1. Ga2SrSe4 (Ama2, orthorhombic): HSE06 computed band gap 2.99 eV
2. ReLi2O3 (R-3c, rhombohedral): r2SCAN computed band gap 1.41 eV
3. Fe2SrO4 (R32, rhombohedral): r²SCAN+U computed band gap 3.21 eV
4. Pt2BeAl (P4/mmm): r2SCAN computed band gap 0.00 eV
5. FeVMoO7 (P-1): r²SCAN+U computed band gap 2.71 eV
6. CdAgTlTe2 (I-4m2, tetragonal): HSE06 computed band gap 1.01 eV
7. InAgAc2 (Fm-3m, cubic): r2SCAN computed band gap 0.00 eV
8. Ba2NCl (R-3m): DD-RSH-CAM with spin-orbit coupling computed band gap 2.57 eV
9. PdNi3Cs4Cl12 (Im-3m, cubic): r²SCAN+U+rVV10 computed band gap 1.26 eV
10. Na3BO3 (Pmmn, orthorhombic): r2SCAN computed band gap 3.42 eV
11. Cr7Cs2S8 (C2/m, monoclinic): r2SCAN computed band gap 0.70 eV
12. Magnéli phase V3O5 (P2/c, monoclinic): HSE06 computed band gap 1.99 eV [lab value: optical gap = 0.62 eV (298 K)]
13. RbKPd (F-43m): HSE06 computed band gap 0.88 eV
14. ZrBaSe3 (Pnma, orthorhombic): HSE06 computed band gap 1.37 eV
15. Pt3Rb2O8 (R-3m, rhombohedral): r²SCAN+rVV10 computed band gap 0.00 eV
16. CdBiO3 (P21/c, monoclinic): r²SCAN+D4 computed band gap 1.30 eV